Calculated properties

At the HSE06-D3(BJ)//r²SCAN+rVV10 level, Cl-terminated α-cristobalite SiO2(101) (4.9 Cl/nm²) (1.63 nm² cell) shows a highest occupied level of the slab (relative to vacuum) of -9.26 eV and a lowest unoccupied level of the slab (relative to vacuum) of -1.52 eV.
At the r²SCAN+rVV10 level, the etch step (*Si)(*SiH)2SiH + H2O(g) → (*SiH)2SiH(OH) + *SiH (H2O breaking the Si-Si back bond) on hydrogen-terminated silicon (110) with one Si-H bond per top-layer atom (1.25 nm² cell) (remark: its k-points omit Γ, so the gap may be too wide) shows a highest occupied level of the slab (before the step, relative to vacuum) of -5.31 eV and a lowest unoccupied level of the slab (before the step, relative to vacuum) of -3.23 eV.